Pd2GaSb in P21/c by DFT-r2SCAN => formation energy -0.51 eV per atom
Co3Pd in I4/mmm by DFT-r2SCAN => formation energy 0.06 eV per atom
Y6AsN2S2 in C2/m by DFT-r2SCAN => formation energy -1.79 eV per atom
K4PbNp3O12 in Im-3m by r2SCAN+U => formation energy -2.61 eV per atom
TlBr3 in R-3 by r2SCAN+rVV10 => formation energy -0.58 eV per atom; vs observed: TlBr3 (phase not stated): formation enthalpy = -247 kJ/mol (298 K)
Ce5PrN6 in C2/m by DFT-r2SCAN => formation energy -1.67 eV per atom
AcMg2TaN4 in Pmn21 by DFT-r2SCAN => formation energy -1.31 eV per atom
TiCoNi2 in P4/mmm by DFT-r2SCAN => formation energy -0.34 eV per atom
FeSnCl4 in P21/c by r2SCAN+U+rVV10 => formation energy -1.15 eV per atom
AgCu2F5 in P21/m by r2SCAN+U => formation energy -1.67 eV per atom
Hf2TiRh3 in Immm by DFT-r2SCAN => formation energy -0.92 eV per atom
ordered Cs0.5Rb0.25K0.25Br in P2/m by r2SCAN+rVV10 => formation energy -1.99 eV per atom
CsPbCo2Cl8 in R-3 by r2SCAN+U+rVV10 => formation energy -1.21 eV per atom
VFe6Si5 in Immm by DFT-r2SCAN => formation energy -0.30 eV per atom
Rb2Li2TiS4 in P42/mcm by r2SCAN+rVV10 => formation energy -1.59 eV per atom
Li3Mg2PuO6 in C2/m by DFT-r2SCAN => formation energy -2.66 eV per atom
C19H14FeNO3Re in P-1 by r2SCAN+rVV10 => formation energy -0.09 eV per atom
AuSc6O12 in R-3 by DFT-r2SCAN => formation energy -2.98 eV per atom
Ba3Ir4Ge16 in I4/mmm by DFT-r2SCAN => formation energy -0.39 eV per atom
YNbB4 in Immm by DFT-r2SCAN => formation energy -0.73 eV per atom
YMgAu4Ga2 in R-3m by DFT-r2SCAN => formation energy -0.55 eV per atom
KGaSiO4 in P31c by DFT-r2SCAN => formation energy -2.56 eV per atom
Y3Bi in P42/n by r2SCAN+rVV10 => formation energy -0.57 eV per atom
Ti2V2Al in C2/m by DFT-r2SCAN => formation energy -0.17 eV per atom
Ag4AuO4 in I4/m by DFT-r2SCAN => formation energy -0.13 eV per atom
Sr2PuS4 in Pbam by r2SCAN+rVV10 => formation energy -2.20 eV per atom
K2EuNb6Cl18 in R-3 by DFT-r2SCAN => formation energy -1.81 eV per atom
LiMgPdSb in F-43m by DFT-r2SCAN => formation energy -0.61 eV per atom
HgCd4Cl8 in C2/m by r2SCAN+rVV10 => formation energy -1.28 eV per atom
GeAtBr in P3m1 by r2SCAN+rVV10 => formation energy -0.35 eV per atom
Ac2CuRuO6 in I4/m by DFT-r2SCAN => formation energy -2.39 eV per atom
La2IrCuC in P4/mmm by DFT-r2SCAN => formation energy -0.42 eV per atom